transition-state theory on ωB97M-V//r2SCAN+rVV10 gives the reaction O-SiH2(NHtBu)* + H2O → O-SiH2(OH)* + tBuNH2 (co-reactant's ligand exchange; following O-H* + SiH2(NHtBu)2 → O-SiH2(NHtBu)* + tBuNH2; the grafted Si is bonded to one O of the surface) on amorphous SiO2 surface with an OH density of 4.1 nm⁻² (1.45 nm² cell) (remark: r2SCAN+rVV10 missed its lab check on barriers; a higher saddle may lie on the way; one patch of a glass that a learned potential made) a common logarithm of the rate constant in s⁻¹ for the adsorbed reactant to cross the barrier at 300 °C of 11.3 and a common logarithm of the rate constant in s⁻¹ for the adsorbed reactant to cross the barrier at 400 °C of 11.6.

B2GP-PLYP-D3(BJ)//ωB97X-D3(BJ) gives gaseous Nb(NtBu)H2 (name: (tert-butylimido)dihydridoniobium) (remark: not checked against measurements) an IP_vert of 6.94 eV, a vertical electron affinity of 0.36 eV, an adiabatic electron affinity EA_ad of 0.91 eV and an anion VDE of 1.37 eV.

r2SCAN+rVV10 predicts that the reaction Ga (adatom) + Al (top layer) → Ga (top layer) + Al (adatom) (an adatom's exchange into the top layer) on clean AlN(11-20) (1.07 nm² cell) (remark: not checked against measurements) has a ΔE_rxn of 1.79 eV.

r2SCAN+rVV10 predicts that the Pd(110) surface carrying 18.7 adsorbed chlorine atoms per nm², with no termination before adsorption (0.86 nm² cell) (remark: a rebuilt layer, which a real surface needn't reach; its electronic state is in doubt; r2SCAN+rVV10's magnetism here may be an artefact; this method missed its lab check on level shifts) has an electron work function of 5.93 eV and a work-function difference, modified minus unmodified surface of 1.18 eV.

DFT-PBEsol gives polar orthorhombic (Pca21) ZrO2 with Mn on 9.38% of the cation sites and compensating vacancies on 4.69% of the O sites (stress-free, one quasi-random Zr29Mn3O61 cell, uniform polarization reversal through the tetragonal structure) (remark: not checked against measurements; a more distorted form of the stress-free polar phase is lower; probably an upper bound; an electronic state is unsure; the tetragonal structure is no minimum here, so the path may pass by others) an activation barrier for ferroelectric switching of 15.1 meV per formula unit.

r2SCAN-D4/SMD//B3LYP-D4 gives the aqueous cleavage of the In-O bond of [In(OH)3-OSi(OH)3]⁻ (a cluster model of a silicate of In) by HCl (3 further explicit waters, etchant at 1 mol/L, its parts already together, a path on which the metal first binds the new group) (remark: this method missed its lab check; the metal has fewer neighbors than in many solids, so may react far more easily than its film; the metal may hold too few waters; ωB97M-V's barriers on metals are below measured ones; forms with a further bridge, which can be much lower, were left out) a Gibbs free energy of activation ΔG‡ at 25 °C for the greatest climb from the reactants or any previously reached minimum of 22.4 kJ/mol and a per-bond log10 TST rate (rate in s⁻¹) for 1 M preassociated etchant at T = 25 °C of 8.9.

DFT (r2SCAN) gives a lattice Al atom given an initial recoil energy in aluminium nitride (P6_3mc) (wurtzite structure, bonded to 4 N, 192-atom cell at 0 K, kicked about 3° off the line of one of its bonds, away from that neighbour, 67° from pointing at a bonded neighbour, 72° from the c axis, on a line that passes 1.3 Å from the Al atom 4.2 Å ahead, one trajectory after a recoil of 29.7 eV) (remark: not checked against measurements) a trajectory maximum of E_pot − E_pot(perfect crystal) of 22.97 eV.

ωB97M-V//ωB97X-D3(BJ) gives the gas-phase dissociation Zr(NH2)2(NMe2) → Zr(NH2)2 + NMe2 (remark: not checked against measurements; a ground state's spin is unsure; spin-contaminated) a bond strength (BDE, 0 K) of 3.95 eV.

LAK gives Ni2GeP (Pbcm) (r2SCAN structure, axes c < b < a) a v_F (Fermi-surface average) of 6.43 ×10⁵ m/s.

r2SCAN ΔSCF on r2SCAN+rVV10 geometries gives a C atom (bonded to 2 C and N) of intact adsorbed aniline on Ru(0001) with a quarter monolayer of atomic oxygen adsorbed at hcp hollows in a (2×2) arrangement (coverage 0.99 per nm²) (remark: not checked against measurements) a core-level C 1s binding-energy shift (relative to C bonded to N and 2 C in gaseous aniline, after adding the adsorbate-free surface's work function) of -0.69 eV, an initial-state part of the C 1s shift (relative to C bonded to N and 2 C in gaseous aniline, after adding the adsorbate-free surface's work function) of 1.37 eV and a final-state (screening) part of the C 1s shift (relative to C bonded to N and 2 C in gaseous aniline, after adding the adsorbate-free surface's work function) of -2.06 eV.

r2SCAN-D4//ωB97X-D3(BJ) predicts that dissociative electron ionisation of isolated HfO(OH)2 (products: HfO(OH), OH⁺, 2 e⁻) (remark: not checked against measurements) has a thermodynamic energy threshold E_thr at 0 K of 18.02 eV.

transition-state theory on RPBE with r2SCAN+rVV10's prefactor gives a single adatom of Au at a step of type A (square microfacet) on Al(111) (remark: the same calculation in r2SCAN+rVV10 missed its lab check on barriers) a step-edge diffusion hop rate per path along the lower side of the step at 25 °C of 520000 s⁻¹, a step-edge diffusion hop rate per path along the lower side of the step at 100 °C of 1.1e+07 s⁻¹, a step-edge diffusion hop rate per path along the lower side of the step at 250 °C of 3.9e+08 s⁻¹ and a step-edge diffusion hop rate per path along the lower side of the step at 400 °C of 2.7e+09 s⁻¹.

r2SCAN+rVV10 gives antipolar orthorhombic (Pbca) Hf0.5Zr0.5O2 co-doped with 3.12 cat.% Sc and 3.12 cat.% Ta (stress-free, one quasi-random Hf15Zr15ScTaO64 cell) a cell volume divided by the number of cation sites of 33.14 Å3.

hybrid DFT (HSE06) gives fluorine substituting for oxygen in amorphous indium gallium zinc oxide (In:Ga:Zn = 2:1:1) (at an O site originally bonded to In at 2.10 Å, In at 2.17 Å, In at 2.19 Å, In at 2.38 Å) (remark: a learned potential made the glass; not checked against measurements; one site in one model) an energy change on filling the oxygen vacancy from ½F2 (charge 0 before and +1 after, Fermi level at the conduction band edge, negative if favourable) of -4.25 eV and an energy change on filling the oxygen vacancy from ½F2 (charge +2 before and +1 after, Fermi level at the conduction band edge, negative if favourable) of -4.96 eV.

PBE0-D3(BJ) gives the gas-phase reaction InH3 → InH + H2 (remark: not checked against measurements) a ΔH‡_298K for a single step of 211.6 kJ/mol and an activation entropy ΔS‡ at T = 298 K and p = 1 bar for a single step of 14 J/(mol K).

DFT (r2SCAN) predicts that the fcc Cu(111) / CsCl-type RuAl(110) junction (listed from the bottom up, matched at 12:5 surface cells, strained by up to 1.9%, each crystal's close-packed rows turned from the last one's by 5°) (remark: this method missed its lab check; an idealized interface; it has moments that may be an artifact) has an adhesion work of RuAl atop Cu of 3.29 J/m2.

HSE06-D3(BJ)//r2SCAN+rVV10 predicts that the reaction Hf(Me2amd)* + 3 Cl* → Hf vacancy + HfCl3(Me2amd)(g) (Me2amd = N,N'-dimethylacetamidinate) at a top Hf atom (originally bonded to 4 O and 3 Cl) on surface-chlorinated monoclinic HfO2(-111) (Cl coverage: 9.2 atoms/nm²) (1.31 nm² cell) (remark: not checked against measurements; includes the strain of a crowded layer; may include a rearrangement of the surface) has a desorption energy (E_des) of the etch product of 2.52 eV.

ωB97M-V/SMD//B3LYP-D4 predicts that the aqueous cleavage of the Si-N bond of Si(NH2)2-NH in the ring Si(NH2)2NH(SiH2NH)2 (a cluster model of silicon nitride) by water (3 further explicit waters, in pure water, associative path) (remark: this method missed its lab check; ωB97M-V's Si-N barriers are far below those from measured etch rates) has a Gibbs free energy of activation ΔG‡ at 25 °C for the greatest climb from the reactants or any previously reached minimum of 78.9 kJ/mol and a log10 of the Eyring rate constant per bond (s⁻¹) in pure water at 25 °C of -1.0.

scalar-relativistic LDA predicts that a pair of neutral Ag and Hg atoms in vacuum (lowest electronic state found, spin-unrestricted) (remark: unlike r2SCAN's) has a net number of unpaired spins at a separation of 0.5 Å of 3.

PBEsol ΔSCF on r2SCAN+rVV10 geometries gives a Br atom (bonded to H, and to Si of the surface) of intact adsorbed HBr on bare β-Si3N4(0001) (coverage 0.67 per nm²) (remark: its lab check passed, but had no case like this; the surface is metastable, as it has a lower form; at best metastable, as a reacted form is lower) a Br 3d5/2 BE (vs. E_vac of the adsorbate-free surface, one-point calibration to experiment) of 77.35 eV.

PBEsol on rescaled r2SCAN geometries predicts that S_i migration in ruthenium monoaluminide (Pm-3m) (remark: not checked against measurements) has an E_m (3D diffusion, without ZPE) of 1.16 eV and a migration energy E_m for three-dimensional diffusion including r2SCAN ZPE of 1.14 eV.

r2SCAN+rVV10//rev-vdW-DF2 gives SiH3SiHSiH3* → SiH3SiH* + SiH3* on Si-terminated Mo3Si(110) (remark: not checked against measurements; an adsorbate has partly split) a reaction energy for separately adsorbed reactants and products of -0.92 eV.

DFT (LDA) predicts that layered hexagonal (held flat) AlN with Be on 4.17% of the cation sites and Hf on 4.17% of the cation sites (stress-free, one quasi-random Al44Be2Hf2N48 cell) (remark: not checked against measurements) has a lattice constant a of 3.281 angstrom and a c-axis lattice parameter of 4.141 angstrom.

HSE06 on r2SCAN geometries predicts that a Ga atom (neighbours O at 1.83, 1.83 and 1.85 Å; nearest metal Ga at 2.84 Å; 1.91 Å from the defect) with the most spin in its sphere at an O vacancy (charge +1; the missing O was bonded to 4 Ga; nearest metals Ga at 1.9 Å, Ga at 2.2 Å, Ga at 2.3 Å, Ga at 2.4 Å and Ga at 3.5 Å) in amorphous In-Ga-O with In:Ga = 1:5 (remark: a learned potential made the glass; it may ionize in a larger cell; this form is never the stable one in HSE06) has a s contribution to the local spin moment in the PAW sphere of 0.102 electrons, a n_p↑ − n_p↓ within the atomic PAW sphere of 0.094 electrons and an on-site d spin population (PAW sphere) of 0.013 electrons.

DD-PBE0 gives chlorine substituting for oxygen in amorphous indium gallium zinc oxide (In:Ga:Zn = 2:1:2) (at an O site originally bonded to Zn at 2.03 Å, Zn at 2.08 Å, In at 2.11 Å, In at 2.25 Å, Fermi level at the conduction band minimum, against ½Cl2 and ½O2) (remark: a learned potential made the glass; not checked against measurements; one site in one model; includes a lasting rearrangement of the glass) an E^f (q = +1) of 0.62 eV and an E^f (q = -1) of 1.66 eV.

r2SCAN+rVV10 predicts that the reaction GaCH3(g) → GaCH3* (adsorption of a growth species) on clean Si(001)-2×1, with its top layer of Ge (2.36 nm² cell) has a shortest bond from the adsorbed Ga to the surface's Ge of 2.45 Å, a shortest bond from the adsorbed Ga to the surface's Si of 2.89 Å, a Hirshfeld charge of the adsorbed Ga atom of 0.27 e and a Hirshfeld charge of the adsorbed C atom of -0.22 e.

LAK + Landauer transport predicts that the bcc Mo(001) / Si-terminated C11b MoSi2(001) junction (listed from the bottom up, strained by up to 0.8%, close-packed rows parallel) (remark: the same calculation in r2SCAN missed its lab check on sharp joins of pure metals; an idealized interface; may not be converged; sensitive to the cell, as the crystal has few channels) has an areal resistance of 12.5 fΩ m², an average probability that an electron coming from the lower Mo is reflected of 95.2 %, a mean electron reflection probability for incidence from the upper MoSi2 of 47.4 % and a Landauer conductance per unit area of 0.05696 ×10¹⁵ S/m².

r2SCAN+rVV10 gives an antiparallel bilayer of H-MoTe2 with its upper layer shifted 7/12 of the cell's long diagonal from AbA AcA stacking (sites lettered from the bottom, anions in capitals, AbA BaB is at 1/3) (remark: not checked against measurements) a relative stacking energy (AbA BaB set to zero) of 39.26 meV per unit cell and an interlayer spacing d (between the facing atomic planes) of 3.745 angstrom.

rev-vdW-DF2 predicts that the reaction Ta(N(CH3)2)N* → TaN* + N(CH3)2* on N-terminated ε-TaN(10-11) has a length of the breaking Ta-N bond in the transition state of 3.11 angstrom, a ν‡ (magnitude of the imaginary frequency, fixed slab) of 100 1/cm, a q_ads(TS), net Bader charge of -0.99 e and a zero-point vibrational energy correction to the forward reaction barrier of -0.02 eV.

ωB97M-V//PBE0-D3(BJ) predicts that the gas-phase reaction RuH2(CO)4 → RuH2(CO)3 + CO (remark: this method missed its lab check) has an enthalpy of bond dissociation at 298 K of 148.2 kJ/mol, a ΔG_r at 298 K and 1 bar of 100 kJ/mol, a ΔG_r at 500 K and 1 bar of 67 kJ/mol and a ΔG_r at 700 K and 1 bar of 33 kJ/mol.

PBEsol ΔSCF on r2SCAN geometries predicts that In on Ga's site in InGaZnO4 (P2/m) (Ga and Zn ordered in rows, charge 0, atom: O with 4 In at 2.08 to 2.22 Å, 2.1 Å from the defect) (remark: such values missed their lab check) has an O 1s binding energy shift with respect to the corresponding site in the pristine bulk of 0.06 eV and an O 1s core-level binding energy shift relative to the average over O sites in the perfect crystal of -0.06 eV.

one-shot HSE06 on r2SCAN+rVV10 orbitals and geometries gives a slab model of the monoclinic Hf0.5Zr0.5O2 (-101) surface (P21/c, free-standing, 8 cation layers) (Hf and Zr in alternate planes, with 2 × (O replaced by 2 F) on each face per 35 Å² cell) (remark: not checked against measurements; the k-mesh can miss a band edge) a mean ionization potential (IP) of the top and bottom surfaces of 9.98 eV, an E_ea averaged over the two sides of 4.39 eV and a calculated VBM–CBM gap (counting any surface states) of 5.6 eV.